{"formula": "LaAu(CO3)2", "sg": "C2/c", "xc": "r2SCAN", "K/G": 3.63, "compressional wave velocity [km/s]": 4.38, "transverse elastic wave velocity v_t [km/s]": 1.97, "mean acoustic wave velocity [km/s]": 2.22, "θ_D [K]": 271, "theoretical minimum κ_L [W m-1 K-1]": 0.78}
{"formula": "CCuHf₃", "sg": "Cmcm", "xc": "r2SCAN", "remark": "metallic, and in good metals electrons carry most of the heat", "K/G": 1.82, "compressional wave velocity [km/s]": 4.70, "transverse elastic wave velocity v_t [km/s]": 2.65, "mean acoustic wave velocity [km/s]": 2.94, "θ_D [K]": 345, "theoretical minimum κ_L [W m-1 K-1]": 0.86}
{"formula": "Co₄Fe₃Si", "sg": "I4/mmm", "xc": "r2SCAN", "remark": "metallic, and in good metals electrons carry most of the heat", "K/G": 1.72, "compressional wave velocity [km/s]": 6.82, "transverse elastic wave velocity v_t [km/s]": 3.90, "mean acoustic wave velocity [km/s]": 4.34, "θ_D [K]": 577, "theoretical minimum κ_L [W m-1 K-1]": 1.6}
{"formula": "ilmenite-type O₃SnTi", "xc": "r²SCAN+rVV10", "K/G": 1.46, "compressional wave velocity [km/s]": 4.23, "transverse elastic wave velocity v_t [km/s]": 2.53, "mean acoustic wave velocity [km/s]": 2.80, "θ_D [K]": 336, "theoretical minimum κ_L [W m-1 K-1]": 0.84}
{"formula": "CrSn2V3(PO4)6", "sg": "P1", "xc": "r²SCAN+U", "K/G": 1.19, "compressional wave velocity [km/s]": 5.61, "transverse elastic wave velocity v_t [km/s]": 3.53, "mean acoustic wave velocity [km/s]": 3.89, "θ_D [K]": 496, "theoretical minimum κ_L [W m-1 K-1]": 1.3}
{"formula": "GaTeZr₂", "sg": "Cmcm", "xc": "r²SCAN+rVV10", "remark": "metallic, and in good metals electrons carry most of the heat", "K/G": 1.29, "compressional wave velocity [km/s]": 4.34, "transverse elastic wave velocity v_t [km/s]": 2.68, "mean acoustic wave velocity [km/s]": 2.95, "θ_D [K]": 313, "theoretical minimum κ_L [W m-1 K-1]": 0.68}
{"formula": "CH₂ClHgN₅", "sg": "P2₁/c", "xc": "r²SCAN+rVV10", "K/G": 2.75, "compressional wave velocity [km/s]": 3.62, "transverse elastic wave velocity v_t [km/s]": 1.79, "mean acoustic wave velocity [km/s]": 2.01, "θ_D [K]": 262, "theoretical minimum κ_L [W m-1 K-1]": 0.77}
{"formula": "C₁₅H₂₂O₃", "sg": "P1", "xc": "r²SCAN+rVV10", "K/G": 1.90, "compressional wave velocity [km/s]": 4.03, "transverse elastic wave velocity v_t [km/s]": 2.24, "mean acoustic wave velocity [km/s]": 2.50, "θ_D [K]": 368, "theoretical minimum κ_L [W m-1 K-1]": 1.2}
{"formula": "TlSe-type InKS₂", "xc": "r2SCAN", "K/G": 1.66, "compressional wave velocity [km/s]": 3.75, "transverse elastic wave velocity v_t [km/s]": 2.17, "mean acoustic wave velocity [km/s]": 2.41, "θ_D [K]": 243, "theoretical minimum κ_L [W m-1 K-1]": 0.52}
{"formula": "La3CuO2S3", "sg": "Pnma", "xc": "r2SCAN", "K/G": 1.99, "compressional wave velocity [km/s]": 5.09, "transverse elastic wave velocity v_t [km/s]": 2.79, "mean acoustic wave velocity [km/s]": 3.11, "θ_D [K]": 345, "theoretical minimum κ_L [W m-1 K-1]": 0.82}
{"formula": "CuNiRhSr", "sg": "R3m", "xc": "r2SCAN", "remark": "metallic, and in good metals electrons carry most of the heat", "K/G": 2.38, "compressional wave velocity [km/s]": 4.33, "transverse elastic wave velocity v_t [km/s]": 2.25, "mean acoustic wave velocity [km/s]": 2.52, "θ_D [K]": 278, "theoretical minimum κ_L [W m-1 K-1]": 0.67}
{"formula": "Pd₅ScZn₂", "sg": "I4/mmm", "xc": "r2SCAN", "remark": "metallic, and in good metals electrons carry most of the heat", "K/G": 2.67, "compressional wave velocity [km/s]": 4.91, "transverse elastic wave velocity v_t [km/s]": 2.45, "mean acoustic wave velocity [km/s]": 2.75, "θ_D [K]": 333, "theoretical minimum κ_L [W m-1 K-1]": 0.90}